Calculated properties

[HSE06] W2SiGe [Pmmm, #47]: shear sound speed (polycrystalline) = 2.437 km/s, Debye temperature ΘD from the average sound velocity = 331.5 K
[PBEsol] Al2In2PSb3 [P-4m2, #115]: shear sound speed (polycrystalline) = 2.376 km/s, Debye temperature ΘD from the average sound velocity = 255.1 K
[LDA] AuLaOS [Cmme, #67]: shear sound speed (polycrystalline) = 2.056 km/s, Debye temperature ΘD from the average sound velocity = 260.4 K
[MACE-MPA-0 (machine-learned potential)] Sc2Co2RuIr [C2/m]: shear sound speed (polycrystalline) = 2.501 km/s, Debye temperature ΘD from the average sound velocity = 337.9 K
[PBEsol] Nb [Fd-3m]: shear sound speed (polycrystalline) = 2.427 km/s, Debye temperature ΘD from the average sound velocity = 309.8 K [measured: Nb (Im-3m): transverse speed of sound 2092 m/s (293 K); Nb (bcc, Im-3m): Debye temperature 276 K]
[MACE-MPA-0 (machine-learned potential)] SnGeMo2O8 [Imm2, #44] (remark: not the ground state): shear sound speed (polycrystalline) = 3.676 km/s, Debye temperature ΘD from the average sound velocity = 539.1 K
[PET-OMat-S (machine-learned potential)] Sc3In3Sn2GeAl3 [P-1, #2]: shear sound speed (polycrystalline) = 2.064 km/s, Debye temperature ΘD from the average sound velocity = 249.8 K
[PET-OMAD-S (machine-learned potential)] Fe3Mn [Pm-3m, #221]: shear sound speed (polycrystalline) = 4.391 km/s, Debye temperature ΘD from the average sound velocity = 674.2 K
[PET-OMat-S (machine-learned potential)] Ga6Ru2CaLi3 [R3m, #160]: shear sound speed (polycrystalline) = 2.670 km/s, Debye temperature ΘD from the average sound velocity = 342.5 K
[PBEsol] Bi3LaSc4O12 [P1, #1]: shear sound speed (polycrystalline) = 2.977 km/s, Debye temperature ΘD from the average sound velocity = 414.8 K
[PBEsol] CsMgAuSeS [C2/m]: shear sound speed (polycrystalline) = 1.247 km/s, Debye temperature ΘD from the average sound velocity = 137.7 K
[PBEsol] Ir2Co2Sb4TeSe3 [P1, #1]: shear sound speed (polycrystalline) = 2.919 km/s, Debye temperature ΘD from the average sound velocity = 360.3 K
[PBEsol] Ag2AsPN4 [I-4, #82]: shear sound speed (polycrystalline) = 3.016 km/s, Debye temperature ΘD from the average sound velocity = 443.7 K
[PET-OMAD-S+D3(BJ) (machine-learned potential)] Cd2AgCuBa2S5 [Cm, #8]: shear sound speed (polycrystalline) = 2.017 km/s, Debye temperature ΘD from the average sound velocity = 241.2 K
[MACE-MPA-0 (machine-learned potential)] Sr5BaO6 [P-62m, #189]: shear sound speed (polycrystalline) = 2.764 km/s, Debye temperature ΘD from the average sound velocity = 348.1 K
[PBEsol] Si3Ge3N8 [R-3m, #166]: shear sound speed (polycrystalline) = 6.230 km/s, Debye temperature ΘD from the average sound velocity = 979.6 K